Calculated properties

We ran DFT-LDA on a neutral vacant O site (6-fold site) in Ba2CaWO6 in I4/m (supercell of 30 atoms) (remark: doubtful) and found that its net spin moment of the cell is 0.244 μB and its largest spin moment on one atom is 0.084 μB.